Simulation summary

[MACE-MPA-0 (machine-learned potential)] HfSnS₄ in Imma (remark: without LO-TO splitting): ω_max(Γ) = 325 1/cm
[DFT-PBEsol] PbSnTi₂O₆ in P4/mmm: mean atomic volume = 12.0 Å³ per atom
[HSE06@PBE] alpha-cristobalite silica, under uniaxial strain of -0.5% in the [001] direction: calculated bandgap energy = 7.33 eV; vs experiment: unstrained SiO2 (phase not stated): band gap = 9.0 eV (indirect)
[DFT-PBEsol] MnNiF₄ in Cmmm, (001) biaxial strain, ε∥ = +2%, ε⊥ = 0: average electron effective mass = 2.44 m₀
[DFT-PBE] In₈N₇As in Cm, (100) biaxial strain, ε∥ = +2%, ε⊥ = 0: mean density of states in a window of roughly ±0.4 eV centred on EF = 0.059 states/eV per atom, ΔE vs. the undeformed cell = 9.714 meV atom⁻¹, direction-averaged in-plane stress σip (positive for tension) = 4.406 GPa
[DFT (LDA)] NbW2MoS8 in Pmm2, +1% biaxial strain in the (010) plane: mean density of states in a window of roughly ±0.4 eV centred on EF = 0.234 states/eV per atom, ΔE vs. the undeformed cell = 3.129 meV atom⁻¹, direction-averaged in-plane stress σip (positive for tension) = 2.857 GPa
[PBE+D3(BJ)] WMo₂ReS₈ in Pmm2, under uniaxial strain of +1.5% in the [001] direction: mean atomic volume = 17.4 Å³ per atom
[DFT-r2SCAN] MnCl2 in C2/m, -3% biaxial strain in the (001) plane: net magnetic moment μ = 0.00 μB per atom
[DFT-PBE] ZrPt3Si3Ge in Pm: mean atomic volume = 16.5 Å³ per atom
[DFT (LDA)] Mo2CSi in R-3m: mean density of states in a window of roughly ±0.2 eV centred on EF = 0.768 states/eV per atom, ⟨vF⟩ = 3.932 10⁵ m/s
[PBE+D3(BJ)] Hf₂ZrS₆ in C2/m, -0.5% equibiaxial strain in (001): directionally averaged hole effective mass (harmonic mean) = 0.638 m₀, ΔE vs. the undeformed cell = 0.638 meV atom⁻¹, direction-averaged in-plane stress σip (positive for tension) = -0.853 GPa
[DFT-PBE] Cu3PAs in Cmme: mean atomic volume = 16.7 Å³ per atom
[rigid-ion Morse (force field)] Ti2SnO6 in C222: bulk modulus = 83 GPa
[DFT-PBEsol] barium zinc fluoride (BaZnF₄) in Cmc2₁, under uniaxial strain of -0.5% in the [100] direction: frequency of the lowest Γ-point optical mode (negative values denote imaginary frequencies) = 49.31 1/cm, mean high-frequency relative permittivity = 2.565, mean long-wavelength refractive index = 1.602; vs experiment: unstrained BaZnF4 (Cmc21): refractive index = 1.5215 (single crystal, greatest principal value, along c axis (A21am setting))
[PET-MAD-S 1.6 (machine-learned potential)] NbTiV2Si4 in Pmmm (remark: without LO-TO splitting): ω_max(Γ) = 406 1/cm
[DFT-r2SCAN] TaW₄Nb₃ in Cmmm, [001], [010] shear strain component = +6.75%: average distance from each atom to its closest neighbor = 2.751 Å, shortest Ta–X distance (X in the first shell) = 2.796 Å, distance from tantalum to the furthest atom in its first coordination sphere = 3.489 Å